{"compound": "Al2 Mg1 O4", "space_group": "Fd-3m, cubic", "system": "spinel structure, in shear on (111) along [-1-12], other stresses relaxed", "method": "DFT-r2SCAN", "remark": "past the first instability in r2SCAN", "shortest interatomic distance d(Al–O) at the highest stress for pairs that were neighbours before straining [Å]": 1.84, "max. Al-O interatomic distance at max. stress (zero-strain neighbor list) [Å]": 2.29, "shortest interatomic distance d(Mg–O) at the highest stress for pairs that were neighbours before straining [Å]": 1.89, "max. Mg-O interatomic distance at max. stress (zero-strain neighbor list) [Å]": 2.05}